{"compound": "CoY3Zn2", "space_group": "P4/mmm, #123", "method": "GGA-PBEsol", "bulk modulus [GPa]": 74}
{"compound": "ScSi2 (scandium disilicide)", "space_group": "I41/amd, #141", "system": "at the lattice parameters of YSi2", "method": "GGA-PBEsol", "density of states within about 0.2 eV of the Fermi level [states/eV per atom]": 0.501, "Drude plasma energy (mean over directions) [eV]": 5.032, "Drude plasma energy (in the basal plane) [eV]": 4.566, "Drude plasma energy (along c) [eV]": 5.852, "resistivity times mean free path, ρλ (mean over directions) [10⁻¹⁶ Ω m²]": 12.10, "resistivity times mean free path, ρλ (in the basal plane) [10⁻¹⁶ Ω m²]": 13.70}